Simulation summary

crystal, symmetry, case, functional, calculated HOMO-LUMO energy gap ΔE_HL [eV]
GaAl2As3, P3m1, "neutral As-on-Ga antisite defect (As_Ga), 24-atom supercell", DFT (LDA), 0.043